Computed values

BiSb3P4O4 [P1]; rVV10; bulk modulus B 33 GPa
In₂SnS [I4̄2d], +1.5% biaxial strain in the (001) plane, other dimensions held; LDA; frequency of the lowest Γ-point optical mode (negative values denote imaginary frequencies) 41.19 cm⁻¹
In₂Al₃P₅ [I4̄m2]; r²SCAN; volumetric mass density 3.440 g/cm3; ⟨dNN⟩ 2.415 Å; cell parameter a 3.989 Å; c 28.25 Å; ⟨d⟩ from the P site to its 4 NNs 2.446 Å
sulfur (S) [P3₂21], +1.2% shear strain between [1-100] and [11-20]; HSE06+D3; ⟨dNN⟩ 2.041 Å; shortest bond length from S to its first coordination sphere 2.039 Å; d_max from S to its first coordination shell 2.044 Å